DFT results

Ba₂AlTaO₆ [#123]; DFT (LDA); harmonic mean of the directional hole effective masses 1.407 m_0
CdF₂ [#136]; DFT (PBEsol) (remark: doubtful); harmonic mean of the directional hole effective masses 2.448 m_0
NaLaTi₂O₆ [#38], in the NaLaHf₂O₆ lattice; DFT (PBEsol); harmonic mean of the directional hole effective masses 1.458 m_0
Cu₂GaAlS₄ [#82]; PBE+D3(BJ); harmonic mean of the directional hole effective masses 0.520 m_0
BaCaSn₂O₆ [#123]; DFT (r2SCAN) (remark: doubtful); harmonic mean of the directional hole effective masses 1.118 m_0
Li4AgCl5 [Immm]; PW91; harmonic mean of the directional hole effective masses 1.492 m_0
Al₂SeS [#187]; DFT (PBE); harmonic mean of the directional hole effective masses 0.515 m_0
Al₆Sb₅As [#6]; DFT (PBEsol); harmonic mean of the directional hole effective masses 0.174 m_0